DFT results

compound; symmetry; case; functional; remark; result
ordered TlGaS1.5Se0.5; No. 160; -; PBEsol+D3(BJ); doubtful: it includes the strain energy of another functional's geometry; formation energy -0.43 eV per atom
ordered In0.5Ga0.5N; No. 160; under +1.2% shear between [11-20] and [1-100]; r²SCAN; -; "mean distance to the nearest neighbour 1.995 Å; shortest distance from Ga to its first shell of neighbours 1.923 Å; longest distance from Ga to its first shell of neighbours 2.037 Å"
GaBN2; No. 156; biaxial ε_∥ = +1%, (0001) plane; GGA-PBEsol; without LO-TO splitting; highest zone-center phonon 1046 cm⁻¹
TiSi4C5; No. 160; uniaxial strain ∥ [1-100]: +2%; GGA-PBEsol; -; calculated smallest direct gap 1.287 eV
CoMn2TiO6; No. 146; -; HSE; -; calculated band gap 2.67 eV
scheelite-type LaAsO4; -; -; r²SCAN; -; calculated smallest direct gap 4.861 eV
V2Mn3CoSi2; R3m; -; MACE-MPA-0 (machine-learned potential); -; volume 11.3 Å³ per atom
tetragonal CHN; -; pressurized to 0.5 GPa; r2SCAN+D3(BJ); -; volume 12.1 Å³ per atom